crystal, case, functional, remark, result
amorphous Al2O3 surface with an OH density of 7.2 nm⁻², "reaction O-H* + Ru(C6H6)(chd) → O-Ru(C6H6)(chd·H)* (Ru(C6H6)(chd) = (benzene)(1,3-cyclohexadiene)ruthenium), 1.11 nm² of surface per supercell", rev-vdW-DF2//r²SCAN+rVV10, r2SCAN+rVV10 missed its lab check on barriers; a lower path may exist; one patch of a glass that a learned potential made; other bonds change too; the slab has a lower form, transition-state energy referenced to the reactants at infinite separation 0.08 eV
clean (0001) surface of ruthenium, "reaction Ru(dmpd)2 → C14H21Ru* + H* (by C-H scission; Ru(dmpd)2 = bis(2,4-dimethylpentadienyl)ruthenium) at a full inhibitor layer of aniline (bound by aniline → C6H6N* + ½ H2; 1.9 per nm²), 1.57 nm² of surface per supercell", optB88-vdW//r²SCAN+rVV10, not checked against measurements, "transition-state energy referenced to the reactants at infinite separation 0.16 eV; activation energy Ea referenced to the adsorbed state 1.34 eV; shift of the transition-state energy by the inhibitor, inhibited less uninhibited surface, each at its best site 2.77 eV; energy change of reaction from isolated reactants to adsorbed products -0.66 eV"
clean (110) surface of tungsten, "reaction MoF6 → MoF5* + F* at a full inhibitor layer of aniline (bound by aniline → C6H6N* + ½ H2; 2.0 per nm²), 1.48 nm² of surface per supercell", rev-vdW-DF2//r²SCAN+rVV10, not checked against measurements; an unconfirmed saddle, "transition-state energy referenced to the reactants at infinite separation -3.34 eV; activation energy Ea referenced to the adsorbed state 0.31 eV; shift of the transition-state energy by the inhibitor, inhibited less uninhibited surface, each at its best site -0.73 eV"
bare TiN(100), "reaction Ru(EtCp)(dmpd) → Ru(EtCp)* + dmpd* (Ru(EtCp)(dmpd) = (2,4-dimethylpentadienyl)(ethylcyclopentadienyl)ruthenium) at a full inhibitor layer of aniline (bound by aniline → C6H6N* + ½ H2; 4.5 per nm²), 1.78 nm² cell", optB88-vdW//r²SCAN+rVV10, "not checked against measurements; a surface atom is drawn up, over an unknown barrier; from a constrained structure, not a true saddle; its electronic state is in doubt", "transition-state energy referenced to the reactants at infinite separation 5.72 eV; activation energy Ea referenced to the adsorbed state 6.41 eV; shift of the transition-state energy by the inhibitor, inhibited less uninhibited surface, each at its best site 5.73 eV"
"SiOCH model surface of methylated a-SiO2 (2.8 Si-CH3/nm², 1.4 OH/nm²)", "reaction O-[C4H12NSi]* + Hf(NMe2)4 → O-Hf(NMe2)3* + [C4H12NSi]NMe2 (Hf(NMe2)4 = tetrakis(dimethylamido)hafnium) at a full inhibitor layer of bis(dimethylamino)dimethylsilane (bound by SiMe2(NMe2)2 + H* → SiC4H12N* + C2H7N; 0.7 per nm²), 1.45 nm² of surface per supercell", rev-vdW-DF2//r²SCAN+rVV10, not checked against measurements; one patch of a glass that a learned potential made; the slab may have a lower form, transition-state energy referenced to the reactants at infinite separation 1.40 eV; activation energy Ea referenced to the adsorbed state 2.12 eV; energy change of reaction from isolated reactants to adsorbed products -0.54 eV; ΔEr for non-interacting reactants going to non-interacting products -0.46 eV
clean (0001) surface of cobalt, "reaction Hf(NMe2)4 → Hf(NMe2)3* + NMe2* (Hf(NMe2)4 = tetrakis(dimethylamido)hafnium) at a full inhibitor layer of acetic acid (bound by AcOH → C2H3O2* + ½ H2; 6.8 per nm²), 1.47 nm² of surface per supercell", optB88-vdW//r²SCAN+rVV10, "not checked against measurements; a structure isn't fully relaxed; from a constrained structure, not a true saddle; the inhibitors move aside, over an unknown barrier", transition-state energy referenced to the reactants at infinite separation 2.59 eV; activation energy Ea referenced to the adsorbed state 3.40 eV
amorphous HfO2 surface with an OH density of 6.7 nm⁻², "reaction O-H* + Hf(NMe2)4 → O-Hf(NMe2)3* + HNMe2 (Hf(NMe2)4 = tetrakis(dimethylamido)hafnium) at a full inhibitor layer of butylphosphonic acid (bound by BuPO3H2 + OH* → PC4H10O3* + H2O; 3.3 per nm²), less one molecule per cell,, 1.19 nm² of surface per supercell", ωB97M-V//r²SCAN+rVV10, not checked against measurements; one patch of a glass that a learned potential made, "transition-state energy referenced to the reactants at infinite separation -1.07 eV; activation energy Ea referenced to the adsorbed state 0.01 eV; shift of the transition-state energy by the inhibitor, inhibited less uninhibited surface, each at its best site 1.06 eV"
a-Si3N4 with an areal density of 4.3 per nm² for NH2 and 4.3 per nm² for NH, "reaction N-H* + HfCl4 → N-HfCl3* + HCl at a full inhibitor layer of butyltrihydroxysilane (bound by Si(nBu)(OH)3 + NH2* → SiC4H11O3* + NH3; 3.4 per nm²), 1.16 nm² of surface per supercell", ωB97M-V//r²SCAN+rVV10, not checked against measurements; an unconfirmed saddle; its edge-sharing tetrahedra may be unusually reactive; one patch of a glass that a learned potential made; the slab has a lower form, "transition-state energy referenced to the reactants at infinite separation 1.04 eV; activation energy Ea referenced to the adsorbed state 2.41 eV; shift of the transition-state energy by the inhibitor, inhibited less uninhibited surface, each at its best site 2.37 eV"
bare Mo(110), "reaction Mo(NtBu)2(NMe2)2 → Mo(NtBu)(NMe2)2* + NtBu* (Mo(NtBu)2(NMe2)2 = bis(tert-butylimido)bis(dimethylamido)molybdenum) at a full inhibitor layer of trimethoxy(propyl)silane (bound by Si(nPr)(OMe)3 → SiC5H13O2* + CH2O* + ½ H2; 2.0 per nm²), less one molecule per cell,, 1.54 nm² cell", optB88-vdW//r²SCAN+rVV10, "not checked against measurements; a structure isn't fully relaxed; the inhibitors move aside, over an unknown barrier; the top may be a constrained point on the way into the layer", "transition-state energy referenced to the reactants at infinite separation 3.18 eV; shift of the transition-state energy by the inhibitor, inhibited less uninhibited surface, each at its best site 7.40 eV"
clean (111) surface of copper, "reaction RuCp2 → C10H9Ru* + H* (by C-H scission; RuCp2 = bis(cyclopentadienyl)ruthenium) at a full inhibitor layer of aniline (bound by aniline → C6H6N* + ½ H2; 5.4 per nm²), less one molecule per cell,, 1.48 nm² of surface per supercell", optB88-vdW//r²SCAN+rVV10, not checked against measurements; a higher saddle may lie on the way, "transition-state energy referenced to the reactants at infinite separation 2.96 eV; activation energy Ea referenced to the adsorbed state 3.71 eV; shift of the transition-state energy by the inhibitor, inhibited less uninhibited surface, each at its best site 2.56 eV"